First-principles data

compound & space group & case & method & remark & result \\
\hline
SnSi4C5 & P3m1 & - & PBEsol & - & hole eff. mass (directional harmonic avg.) 0.601 m_e; shear modulus (VRH average) 151.3 GPa; isotropic Young's modulus in the Voigt–Reuss–Hill (VRH) scheme 361.6 GPa; elastic stiffness constant C$_{11}$ 424.3 GPa; elastic stiffness constant C$_{12}$ 98.08 GPa \\
Sr$_{2}$HgB$_{2}$O$_{6}$ & R$\bar{3}$m, no. 166 & - & PBE & doubtful & hole eff. mass (directional harmonic avg.) 1.354 m_e \\
ZnGeO$_{2}$ & Cmc2$_{1}$, no. 36 & - & PBEsol & - & hole eff. mass (directional harmonic avg.) 0.668 m_e \\
HfNiSi & F-43m & -1.5% biaxial strain in the (001) plane & PBE & - & hole eff. mass (directional harmonic avg.) 0.627 m_e; energy relative to the unstrained structure 7.348 meV/atom; average of the two in-plane principal stresses (tension taken as positive) -4.667 GPa \\